Formula  Case  Functional  Remark  Ionisation energy [eV]
ScGeBiTe4  two-dimensional structure, +1.5% biaxial strain in its plane  LDA  doubtful  5.95
ScCl3 (scandium chloride)  two-dimensional structure  r2SCAN+rVV10  -  8.56
HfSn2Se6  two-dimensional structure  HSE06  -  6.45
WMoS3Se  two-dimensional structure, +2% uniaxial strain in its plane, at right angles to a shortest lattice vector  mTASK  doubtful  5.87
GeBiSbTe4  two-dimensional structure, +2.4% biaxial strain in its plane  LDA  doubtful  5.50
Sn2SeTe  sheet  HSE12s  -  4.46
Sn3S4Se2  sheet  PBEsol+D3  -  6.15
ZnCl2 (zinc chloride)  two-dimensional structure, +0.75% biaxial strain in its plane  LDA  -  7.88
SnGeS3  sheet, +2% biaxial strain in its plane  HSE06@PBE  -  6.30
TaReS2Se2  two-dimensional structure  LDA  doubtful  5.97
Cd2SSe  two-dimensional structure  WC  doubtful  4.74
PbFBr  two-dimensional structure, on the lattice of PbFI  r2SCAN  -  7.45
InS  sheet  r2SCAN  -  6.61
In2Si2P3Br3  two-dimensional structure  mTASK  doubtful  6.00
InSiTe3  two-dimensional structure  LDA  -  5.36
Hg6TeS3Se2  two-dimensional structure, +1.6% biaxial strain in its plane  r2SCAN  doubtful  5.58